{"compound": "Ti5C4N", "space_group": "Immm", "system": "+2.25% biaxial strain in the (010) plane", "method": "DFT-LDA", "density of states N(E) averaged over approximately E_F ± 0.2 eV [states/eV per atom]": 0.216}
{"compound": "UAl2", "space_group": "Fd-3m", "system": "+3% uniaxial strain along [001]", "method": "TM", "magnetic moment per atom [μ_B/atom]": 0.89}
{"compound": "Cs2AuP (cesium gold phosphide)", "space_group": "Cmcm, no. 63", "method": "r2SCAN meta-GGA", "compression modulus [GPa]": 19}
{"compound": "IrO2", "space_group": "P42/mnm", "system": "+2.25% shear strain between [100] and [001]", "method": "DFT (PBEsol)", "density of states N(E) averaged over approximately E_F ± 0.2 eV [states/eV per atom]": 0.469, "E_strained − E_unstrained [meV atom⁻¹]": 1.863, "shear component of the stress tensor [GPa]": 2.526}